DFT results

## ordered CdTe0.5S0.5 (space group I-42d, No. 122)
DFT-r2SCAN results
net spin moment: 0.00 μ_B/atom

## B2AsP (space group I-42d, No. 122)
DFT-r2SCAN results
net spin moment: 0.00 μ_B/atom

## famatinite (Cu3SbS4)
DFT-r2SCAN results
net spin moment: 0.00 μ_B/atom

## Ti2MoCu (space group P4/mmm, No. 123)
DFT-r2SCAN results
net spin moment: 0.00 μ_B/atom

## ScBeAs (space group P-6m2, No. 187)
r2SCAN+rVV10 results
net spin moment: 0.00 μ_B/atom

## TaW4Si9P (space group I4mm)
DFT-r2SCAN results
net spin moment: 0.00 μ_B/atom

## ordered In0.5Al0.5P (space group P-4m2, No. 115)
r2SCAN+rVV10 results
net spin moment: 0.00 μ_B/atom

## CuSbTeSe (space group Pnma, No. 62)
DFT-HSE06 results
net spin moment: 0.00 μ_B/atom

## ordered In0.25Ga0.75S (space group Pnma, No. 62)
r2SCAN+rVV10 results
net spin moment: 0.00 μ_B/atom

## GaAlO3 (space group Pna21, No. 33)
DFT-r2SCAN results
net spin moment: 0.00 μ_B/atom

## Ti3NbC4 (space group I4/mmm)
DFT-r2SCAN results
net spin moment: 0.00 μ_B/atom

## TiPdPb (space group Fmm2, No. 42)
DFT-r2SCAN results
net spin moment: 0.00 μ_B/atom